Calculated properties

Calculations on Mo3S8V in P-6m2, #187 with LDA (VWN) yield an electronic DOS in a window of about ±0.4 eV centered on the Fermi energy of 0.209 states/eV per atom and a largest on-site spin moment of 0.004 Bohr magnetons.

With DFT-PBEsol, we obtain for a P-on-Se substitution (P(Se)) in a sheet of NbSSe (14.3% P) an electronic DOS in a window of about ±0.4 eV centered on the Fermi energy of 0.658 states/eV per atom.